First-principles data

Task: estimate the PBE0@PBE result for GaIn3Se3S in P3m1, trigonal (ε_biax = -1% in the (0001) plane).
Answer: computed energy band gap 1.94 eV

Q: What does HSE06@PBE give for perovskite ZnNaF3 (ε_biax = +1.5% in the (001) plane)?
A: The computed energy band gap is 6.32 eV.

Task: estimate the PBE result for Co2GdSi2 in I4/mmm, tetragonal.
Answer: computed energy band gap 0.00 eV

Experiment gives unstrained MgO (cubic, Fm-3m) a band gap of 7.5 eV.
Task: estimate the PBEsol+D3(BJ) result for MgO in Fm-3m, cubic (+3% [111] uniaxial strain, lateral dimensions fixed).
Answer: computed energy band gap 4.30 eV

Task: estimate the HSEsol result for VZr11O24 in Pmm2, orthorhombic (ε_biax = +2% in the (001) plane).
Answer: computed energy band gap 2.82 eV

Experiment gives BN (hexagonal (h-BN), P63/mmc) at ambient pressure a band gap of 5.8 eV (reflection).
Q: What does LDA (VWN) give for hexagonal BN (pressurized to 0.5 GPa)?
A: The computed energy band gap is 3.29 eV.

Task: estimate the PBEsol result for VTi6Sc in P-6m2, hexagonal.
Answer: computed energy band gap 0.00 eV

As measured, AlP (cubic, F-43m) has a band gap of 2.42 eV.
Q: What does r2SCAN give for wurtzite AlP?
A: The computed energy band gap is 2.30 eV.

Q: What does PBE give for Cs2GeF6 in Fm-3m, cubic?
A: The computed energy band gap is 6.00 eV.

Task: estimate the PBE result for layered perovskite RuSr2O4 (shear strain of +1.5% between the [100] and [001] directions).
Answer: computed energy band gap 0.00 eV

Q: What does GFN1-xTB (tight binding) give for MoW2NbSe8 in Imm2, orthorhombic (pressurized to 4.5 GPa)?
A: The computed energy band gap is 0.00 eV.

Task: estimate the revPBE result for Ge2SnTiO6 in P4/mmm, tetragonal.
Answer: computed energy band gap 1.61 eV